{"formula": "isolated slab with 6 metal-atom layers built from bulk ferroelectric Pca21 ZrO2 in the (111) orientation", "case": "polar axis c, 1 OH⁻ on the positive face and 1 H⁺ on the negative face, with 2 Al for Zr and 1 O vacancy per 46 Å² cell, dopants in the outermost cation layer at the negative face", "xc": "one-shot HSE06 on r2SCAN+rVV10 orbitals and geometries", "remark": "not checked against measurements; includes a lasting rearrangement of the host", "solution energy relative to corundum and monoclinic ZrO2 [eV per Al]": 0.596}